r2SCAN predicts that interstitial O next to interstitial O in cubic Y2O3 in Ia-3 (charge -2, C1 symmetry, local vibrational mode: the 3rd highest of 4) (remark: may lie within the host's longitudinal optical band) has a mode kinetic energy fraction on O at 2.65 Å from the defect's O of 0.21, a fractional contribution to the mode kinetic energy from the defect's oxygen closest to yttrium of 0.15, a mode kinetic energy fraction on O at 2.66 Å from the defect's O of 0.09, a mode kinetic energy fraction on O at 2.63 Å from the defect's O of 0.06, a mode kinetic energy fraction on O at 2.59 Å from the defect's O of 0.06 and a mode kinetic energy fraction on O at 2.69 Å from the defect's O of 0.04.

r2SCAN predicts that Li on Ga's site next to Mn on Ga's site in wurtzite GaN in P63mc (charge -2, Cs symmetry, local vibrational mode: the 5th highest of 8, mainly a stretch of N-Li, in a phonon gap) has a kinetic energy distribution (KED) fraction for the Li atom in the defect of 0.51, a fraction of the mode's kinetic energy on one N atom 2.13 Å from the defect Li atom of 0.36 and an angle of the mode eigenvector to the crystallographic c axis at the defect's lithium atom of 71 °.

r2SCAN predicts that a H interstitial defect neighboring Ge incorporated on the La sublattice (H$_\text{i}$–Ge$_\text{La}$) in A-type lanthanum(III) oxide (charge +2, C1 symmetry, local vibrational mode: the 2nd highest of 3 found about its light atoms, a bend or wag of H across its bond to O) has a kinetic energy distribution (KED) fraction for the H atom in the defect of 0.96 and an angle of the mode eigenvector to the crystallographic c axis at the defect's hydrogen atom of 46 °.

r2SCAN predicts that Mg incorporated on the Zn sublattice neighboring Al incorporated on the Zn sublattice (Mg$_\text{Zn}$–Al$_\text{Zn}$) in zinc(II) oxide (charge +1, Cs symmetry, local vibrational mode: the 8th highest of 9, in a phonon gap) has a fraction of the mode's kinetic energy on one O atom 1.95 Å from the defect Mg atom of 0.02 and an angle of the mode eigenvector to the crystallographic c axis at the defect's aluminum atom of 86 °.

r2SCAN gives a P-on-In antisite defect neighboring a P-on-In antisite defect (P$_\text{In}$–P$_\text{In}$) in indium(III) phosphide (charge 0, C1 symmetry, local vibrational mode: the 14th highest of 15 found about its light atoms, in a phonon gap) (remark: further local modes may be missing) a squared mass-weighted eigenvector weight on the defect's P having the shorter P-P nearest-neighbor distance of 0.13, a kinetic-energy weight of the mode on the defect P more distant from its closest P of 0.12, a proportion of the vibrational mode's kinetic energy localised on the phosphorus neighbour with the greater share among the 2 at 2.29 Å from the defect's phosphorus of 0.08, a fractional contribution to the mode kinetic energy from one P neighbor 2.22 Å from the defect's P of 0.08, a fraction of the mode's kinetic energy on a P atom 2.29 Å from the defect P (smaller fraction of 2 such atoms) of 0.06 and a fractional contribution to the mode kinetic energy from one P neighbor 2.27 Å from the defect's P of 0.04.

r2SCAN gives a H interstitial defect neighboring Y incorporated on the Ge sublattice (H$_\text{i}$–Y$_\text{Ge}$) in hexagonal germanium oxide (charge 0, C1 symmetry, local vibrational mode: the highest of 4, mainly a stretch of O-H) a kinetic energy distribution (KED) fraction for the H atom in the defect of 0.94, a fraction of the mode's kinetic energy on one O atom 0.98 Å from the defect H atom of 0.06 and an angle of the mode eigenvector to the crystallographic c axis at the defect's hydrogen atom of 75 °.

r2SCAN predicts that a H interstitial defect neighboring a Zn monovacancy (H$_\text{i}$–V$_\text{Zn}$) in zinc(II) selenide (charge -1, C3v symmetry, local vibrational mode: the highest of 2, mainly a stretch of Se-H) has a kinetic energy distribution (KED) fraction for the H atom in the defect of 0.99 and an angle between ⟨111⟩ and the displacement of the defect H atom of 0 °.

r2SCAN predicts that Si on Hf's site next to a vacancy of O in HfZrO4 in Pc (polar orthorhombic phase, Hf and Zr in alternate (001) planes, charge +2, at a 3-fold site of O, C1 symmetry, local vibrational mode: the 2nd highest of 2) (remark: may lie within the host's longitudinal optical band) has a kinetic energy distribution (KED) fraction for the Si atom in the defect of 0.34, a fraction of the mode's kinetic energy on one O atom 1.68 Å from the defect Si atom of 0.24, a fraction of the mode's kinetic energy on one O atom 1.69 Å from the defect Si atom of 0.12 and a fraction of the mode's kinetic energy on one O atom 1.70 Å from the defect Si atom of 0.07.

r2SCAN predicts that Y on Al's site next to interstitial H in wurtzite AlN in P63mc (charge -1, Cs symmetry, local vibrational mode: the 2nd highest of 3) has a kinetic energy distribution (KED) fraction for the H atom in the defect of 0.97 and an angle of the mode eigenvector to the crystallographic c axis at the defect's hydrogen atom of 89 °.

r2SCAN predicts that P incorporated on the Se sublattice neighboring Mo incorporated on the W sublattice (P$_\text{Se}$–Mo$_\text{W}$) in 2H-tungsten(IV) selenide (2H polytype, at the measured lattice, charge 0, Cs symmetry, local vibrational mode: the 3rd highest of 3, mainly a stretch of W-P) has a kinetic energy distribution (KED) fraction for the P atom in the defect of 0.86, a fractional contribution to the mode kinetic energy from a W neighbour 2.40 Å away from the P of the defect of 0.09 and an angle of the mode eigenvector to the crystallographic c axis at the defect's phosphorus atom of 70 °.

r2SCAN gives a C interstitial defect (C$_\text{i}$) in gallium(III) arsenide (charge +1, C2v symmetry, local vibrational mode: the highest of 2, mainly a stretch of Ga-C) a kinetic energy distribution (KED) fraction for the C atom in the defect of 0.90, a fractional contribution to the mode kinetic energy from a Ga neighbour 1.89 Å away from the C of the defect of 0.09 and an angle between ⟨100⟩ and the displacement of the defect C atom of 3 °.

r2SCAN predicts that C on As's site next to interstitial H in zinc-blende AlAs in F-43m (charge -2, C2v symmetry, local vibrational mode: the 7th highest of 14, mostly of atoms other than the defect's H and C) (remark: may lie within the host's longitudinal optical band) has a KE(Al)/KE(mode) for Al at 1.98 Å from defect C (higher ratio of 2 such atoms) of 0.23, a fraction of the mode's kinetic energy on an Al atom 1.98 Å from the defect's C (smaller fraction of 2 such atoms) of 0.23, a KE(Al)/KE(mode) for Al at 1.79 Å from defect H (higher ratio of 2 such atoms) of 0.20 and a fraction of the mode's kinetic energy on an Al atom 1.79 Å from the defect's H (smaller fraction of 2 such atoms) of 0.20.